{"formula": "trigonal CrPtNiO6", "sg": "P-31c, No. 163", "xc": "HSE06 hybrid DFT", "size of the largest magnetic moment inside any chromium atomic sphere [μ_B]": 2.03, "size of the largest magnetic moment inside any nickel atomic sphere [μ_B]": 1.83, "size of the largest magnetic moment inside any oxygen atomic sphere [μ_B]": 0.53, "size of the largest magnetic moment inside any platinum atomic sphere [μ_B]": 0.26}
{"formula": "tetragonal AlBa3O5", "sg": "I4/mcm, No. 140", "xc": "HSE06 hybrid DFT", "size of the largest magnetic moment inside any oxygen atomic sphere [μ_B]": 0.84}
{"formula": "trigonal VCu2K3Cl9", "sg": "P-3m1, No. 164", "xc": "HSE06 hybrid DFT", "size of the largest magnetic moment inside any vanadium atomic sphere [μ_B]": 1.86, "size of the largest magnetic moment inside any copper atomic sphere [μ_B]": 0.35, "size of the largest magnetic moment inside any chlorine atomic sphere [μ_B]": 0.13}
{"formula": "Mn3CrP6Te2O24", "sg": "P1", "xc": "HSE06 hybrid DFT", "size of the largest magnetic moment inside any manganese atomic sphere [μ_B]": 4.16, "size of the largest magnetic moment inside any chromium atomic sphere [μ_B]": 2.41}